- CoAsS [P213], (221) surface, no spin: r2SCAN+rVV10 (remark: may be polar) surface energy 1.81 J/m2
- Ba4Zn4Ge19 [I-43m], (111) surface: r²SCAN (remark: may be polar) surface energy 0.84 J/m2